La2Ni2In (space group P4/mbm, no. 127), (100)-oriented surface, thickness t = 3.8 Å by PBEsol → density of states within about 0.2 eV of the Fermi energy 0.768 states/eV per atom
Ir2MnTe6, (010) film, about 8 Å thick (on the ordered crystal's own axes) by LDA → density of states within about 0.2 eV of the Fermi energy 0.591 states/eV per atom, spin polarization ratio near the Fermi energy -3.37 %, largest on-site spin moment 3.172 μ_B
TaRhP (space group Pnma, no. 62), (001)-oriented surface, thickness t = 10.7 Å by vdW-DF2 → density of states within about 0.2 eV of the Fermi energy 0.810 states/eV per atom
Ti2AgAl3 (space group P3m1, no. 156), (11-20)-oriented surface, thickness t = 8.7 Å by rMS-RPBEl → density of states within about 0.2 eV of the Fermi energy 0.734 states/eV per atom
Ru6Al5P (space group Immm), (001) surface, 18.8 Å film by PBEsol → density of states within about 0.2 eV of the Fermi energy 0.755 states/eV per atom
HfTaN (space group P4/nmm, no. 129), (100)-oriented surface, thickness t = 4.9 Å by r2SCAN → density of states within about 0.2 eV of the Fermi energy 0.642 states/eV per atom
Sc3CoIn3Ge2 (space group P-62m, no. 189), (10-10)-oriented surface, thickness t = 18.2 Å by HSE06 → density of states within about 0.2 eV of the Fermi energy 0.277 states/eV per atom
Sc4HfNi5 (space group P4/mmm), (110) surface, 8.8 Å film by PBEsol → density of states within about 0.2 eV of the Fermi energy 0.733 states/eV per atom